Simulation summary

We ran r2SCAN+rVV10 on a (001) slab of ZrTiAs in Pnma and found that its surface energy is 2.15 J/m2.

We ran r²SCAN on the (0001) surface of MgTi5Ga3 in P63/mcm and found that its surface energy is 1.76 J/m2.

When a (011) slab of CaPb16Zn3Ti4Nb8O48 in Cm is calculated with r²SCAN (remark: perhaps lowered by a distortion), the surface energy is 0.91 J/m2.

We ran r²SCAN on a (13-41) slab of Sr4RuO6 in R-3c (remark: may be polar) and found that its surface energy is 1.15 J/m2.

We ran r2SCAN+rVV10 on a (10-1) slab of Ta6Mo in C2/m and found that its surface energy is 3.12 J/m2.

We ran r²SCAN on a (11-20) slab of SrSn3O4 in P-62c and found that its surface energy is 0.47 J/m2.

We ran r²SCAN on a (103) slab of Cu7AuP8N16 in I-4 (remark: may be polar) and found that its surface energy is 1.40 J/m2.

We ran r²SCAN on a (111) slab of BaCrTeO6 in C2 (remark: may be polar) and found that its surface energy is 0.68 J/m2.

We ran r²SCAN on a (001) slab of SrAg9Ga2 in I4_1/amd and found that its surface energy is 0.90 J/m2.

We ran r²SCAN on a (110) slab of Ba2Lu2O5 in Pbam and found that its surface energy is 0.81 J/m2.

When the (0001) surface of Sc9Al3N2 in P-3m1 is calculated with r²SCAN, the surface energy is 1.30 J/m2.

We ran r2SCAN+rVV10 on a (11-2) slab of CsAsSe2 in P2_1/c and found that its surface energy is 0.30 J/m2.

When a (310) slab of KPt4Si4 in I422 is calculated with r²SCAN, the surface energy is 1.06 J/m2.

When a (010) slab of Ta3Al in Cmcm is calculated with r²SCAN, the surface energy is 2.37 J/m2.

We ran r²SCAN on the (11-2) surface of H-LaBO3 in P21/m and found that its surface energy is 0.81 J/m2.

When a (130) slab of Tl9SmTe6 in I4/m is calculated with r2SCAN+rVV10 (remark: perhaps lowered by a distortion), the surface energy is 0.36 J/m2.

When the (101) surface of Ti4TaIr in C2/m is calculated with r²SCAN, the surface energy is 2.32 J/m2.

When a (20-1) slab of Li2PdBr4 in C2/m is calculated with r2SCAN+rVV10, the surface energy is 0.16 J/m2.

We ran r2SCAN+rVV10 on a (101) slab of BaIBr in Pnma and found that its surface energy is 0.38 J/m2.

When the (11-20) surface of K2PdC2 in P-3m1 is calculated with r2SCAN+rVV10, the surface energy is 0.48 J/m2.

We ran r²SCAN on the (101) surface of Sc2Nb3Ge3 in Amm2 and found that its surface energy is 1.87 J/m2.

We ran PBEsol on a (10-13) slab of TiPtAl in P6_3/mmc and found that its surface energy is 1.87 J/m2.

We ran r²SCAN on a (210) slab of CdBeSe2 in Pna2_1 and found that its surface energy is 0.39 J/m2.

When a (001) slab of Ag2MgSnTe4 in I-42m is calculated with r²SCAN, the surface energy is 0.21 J/m2.